Computed values

r²SCAN+SOC gives Ga5InAg (No. 123) an energy of formation of 0.11 eV/atom.